{"compound": "OH-terminated amorphous SiO2 (4.1 OH nm⁻²)", "system": "reaction O-[C3H9Si]* + Ni(dmap)2 → O-Ni(dmap)* + [C3H9Si]dmap (Ni(dmap)2 = bis(1-dimethylamino-2-propoxo)nickel) at a full inhibitor layer of (dimethylamino)trimethylsilane (bound by SiMe3(NMe2) + H* → SiC3H9* + C2H7N; 2.8 per nm²), 10 Pa gas pressure, 1.45 nm² cell", "method": "transition-state theory on ωB97M-V//r2SCAN+rVV10", "remark": "not checked against measurements; a higher saddle may lie on the way; crowded by its periodic images; one patch of a glass that a learned potential made; the slab has a lower form; with estimated vibrations", "Arrhenius activation energy of the reaction from the adsorbed state (250 °C) [eV]": 2.22, "log10 of the rate constant of the reaction from the adsorbed state in s⁻¹ (250 °C)": -11.6}